Simulation summary

[r²SCAN] low-density amorphous InGaZnO4 (5.24 g/cm³), Zn atom (neighbours O at 1.93, 1.94 and 2.06 Å; nearest metal Zn at 2.86 Å; 1.97 Å from the defect) at an O vacancy (charge +1; the missing O was bonded to 1 Ga and 2 Zn; nearest metals Ga at 1.8 Å, Zn at 2.0 Å, Zn at 2.2 Å, Zn at 3.0 Å and Ga at 3.6 Å) (remark: not checked against measurements; a learned potential made the glass; the isotropic part lacks core polarization; this form is never the stable one in HSE06): isotropic part of the ⁶⁷Zn hyperfine interaction = 132 MHz, smallest-magnitude principal component of the zinc-67 hyperfine interaction = 125 MHz, intermediate-magnitude principal value of the ⁶⁷Zn hyperfine tensor = 128 MHz, largest-magnitude principal component of the zinc-67 hyperfine interaction = 144 MHz
[LAK on r2SCAN geometries] non-crystalline Ga-Zn oxide of metal composition Ga:Zn = 1:1, Zn atom (neighbours O at 1.93, 2.03 and 2.09 Å; nearest metal Zn at 2.76 Å; 1.88 Å from the defect) with the most spin in its sphere at an O vacancy (charge +1; the missing O was bonded to 4 Zn; nearest metals Zn at 1.9 Å, Zn at 1.9 Å, Zn at 2.1 Å, Zn at 2.8 Å and Ga at 3.3 Å) (remark: not checked against measurements; a learned potential made the glass; the isotropic part lacks core polarization; this form is never the stable one in HSE06): isotropic part of the ⁶⁷Zn hyperfine interaction = 324 MHz, smallest-magnitude principal component of the zinc-67 hyperfine interaction = 313 MHz, intermediate-magnitude principal value of the ⁶⁷Zn hyperfine tensor = 318 MHz, largest-magnitude principal component of the zinc-67 hyperfine interaction = 341 MHz
[LAK on r2SCAN geometries] amorphous oxide with a metal composition of In:Ga:Zn = 1:3:6, Zn atom (neighbours O at 1.94, 1.98 and 2.05 Å; nearest metal Ga at 2.55 Å; 1.72 Å from the defect) at an O vacancy (charge +1; the missing O was bonded to 1 Ga and 2 Zn; nearest metals Ga at 1.6 Å, Zn at 1.7 Å, Zn at 2.6 Å, Ga at 3.0 Å and Zn at 3.7 Å) (remark: not checked against measurements; a learned potential made the glass; the isotropic part lacks core polarization; this form is never the stable one in HSE06): isotropic part of the ⁶⁷Zn hyperfine interaction = 305 MHz, smallest-magnitude principal component of the zinc-67 hyperfine interaction = 290 MHz, intermediate-magnitude principal value of the ⁶⁷Zn hyperfine tensor = 293 MHz, largest-magnitude principal component of the zinc-67 hyperfine interaction = 332 MHz